Computed values

| Formula | Symmetry | Theory | Result | experiment |
|---|---|---|---|---|
| SrNb2O4 | Pbcm | r2SCAN shifted to the HSE06 gap | refractive index at 589 nm (along a) 3.45; refractive index at 589 nm (along b) 2.27; refractive index at 589 nm (along c) 3.43 | - |
| CsNaNbOF5 | Pbcn | r2SCAN shifted to the HSE06 gap | refractive index at 589 nm (along a) 1.53; refractive index at 589 nm (along b) 1.54; refractive index at 589 nm (along c) 1.62 | - |
| NaLiMn2Br6 | R3 | r2SCAN+U+rVV10 shifted to the HSE06 gap | refractive index at 589 nm (across c) 1.93; refractive index at 589 nm (along c) 1.94 | - |
| Ca<sub>2</sub>O<sub>12</sub>Si<sub>4</sub>Zr | P2<sub>1</sub>/m, #11 | r2SCAN shifted to the HSE06 gap | refractive index at 589 nm (along b) 1.65; refractive index at 589 nm (nearly perpendicular to the ab plane) 1.66; refractive index at 589 nm (at 4° from a) 1.66 | Ca2O12Si4Zr (phase not stated): refractive index 1.658 (at 589 nm, greatest principal value) |
| AgHgAlF6 | P-31c | r2SCAN shifted to the HSE06 gap | refractive index at 589 nm (across c) 1.61; refractive index at 589 nm (along c) 1.56 | - |
| alpha-Cl<sub>9</sub>Cs<sub>3</sub>Sb<sub>2</sub> | P-3m1, #164 | r2SCAN+rVV10 shifted to the HSE06 gap | refractive index at 589 nm (across c) 2.13; refractive index at 589 nm (along c) 2.11 | - |
| beta-Zn2V2O7 | C2/m | r2SCAN shifted to the HSE06 gap | refractive index at 589 nm (at 5° from a) 2.21; refractive index at 589 nm (nearly perpendicular to the ab plane) 2.30; refractive index at 589 nm (along b) 2.32 | - |
| BiClP | C2/m, #12 | r2SCAN shifted to the HSE06 gap+SOC | refractive index at 589 nm (nearly perpendicular to the ab plane) 3.37; refractive index at 589 nm (along b) 4.25; refractive index at 589 nm (at 5° from a) 4.46 | - |
| LiAc2CoO6 | I4/mmm, tetragonal | r2SCAN+U shifted to the HSE06 gap | refractive index at 589 nm (across c) 3.47; refractive index at 589 nm (along c) 3.21 | - |
| C7H11NO4 | P21 | r2SCAN+rVV10 shifted to the HSE06 gap | refractive index at 589 nm (at 36° from c) 1.57; refractive index at 589 nm (along b) 1.66; refractive index at 589 nm (at 44° from a) 1.70 | - |
| Li2PdO3 | C2/m | r2SCAN shifted to the HSE06 gap | refractive index at 589 nm (perpendicular to the ab plane) 2.46; refractive index at 589 nm (along b) 2.63; refractive index at 589 nm (along a) 2.65 | - |
| MgO<sub>6</sub>SnTe | P-31c, #163 | r2SCAN shifted to the HSE06 gap | refractive index at 589 nm (across c) 1.91; refractive index at 589 nm (along c) 1.83 | - |
| Ag<sub>2</sub>F<sub>2</sub>SSr<sub>2</sub>Te | P4mm, #99 | r2SCAN shifted to the HSE06 gap | refractive index at 589 nm (across c) 2.56; refractive index at 589 nm (along c) 2.50 | - |
| AlLi<sub>4</sub>NbO<sub>6</sub> | C2, #5 | r2SCAN shifted to the HSE06 gap | refractive index at 589 nm (nearly perpendicular to the ab plane) 1.90; refractive index at 589 nm (along b) 1.97; refractive index at 589 nm (at 3° from a) 1.98 | - |
| Cu3PSe4 | Pmn21 | r2SCAN shifted to the HSE06 gap | refractive index at 589 nm (along a) 3.16; refractive index at 589 nm (along b) 3.44; refractive index at 589 nm (along c) 3.83 | - |
| ordered CsRb<sub>0.5</sub>K<sub>0.5</sub>TeO<sub>3</sub> | P-3m1, #164 | r2SCAN shifted to the HSE06 gap | refractive index at 589 nm (across c) 1.79; refractive index at 589 nm (along c) 1.70 | - |